Q: What does r²SCAN give for Mo substituting for Ti in ilmenite-type NiTiO3 (1/8 substitution) (remark: not the ground state; doubtful)?
A: The lattice constant a is 5.030 Å, the lattice constant c is 13.78 Å, the mean distance from the doped site to its 6 nearest neighbours is 2.015 Å and the change in volume per atom is 0.611 %.

Task: estimate the r²SCAN result for the (010) surface of Ag2SnSe3 (Fdd2) (19.2 Å film).
Answer: electron affinity 5.07 eV

Q: What does PBEsol give for BaCaSnAsP (Cmc21, no. 36)?
A: The volume is 28.4 Å³/atom.

Task: estimate the PBEsol result for the (110) surface of Ti4Ta4W3 (C2/m) (8.9 Å film).
Answer: density of states within about 0.2 eV of the Fermi level 1.287 states/eV per atom

Q: What does PBEsol give for the (010) surface of BaI2O6 (C2/c) (7.9 Å film)?
A: The ionization potential is 6.67 eV.

Task: estimate the HSEsol result for the (001) surface of CaO2 (Immm) (13.7 Å film).
Answer: electron affinity 0.96 eV

Q: What does PBEsol give for the (010) surface plane of LaScC (Pmmn, no. 59) (thickness t = 18.3 Å)?
A: The work function is 2.73 eV.

Task: estimate the HSE06 result for the (10-10) surface plane of Y3NiCu2Al3 (P-62m, no. 189) (thickness t = 18.0 Å).
Answer: density of states within about 0.2 eV of the Fermi level 0.625 states/eV per atom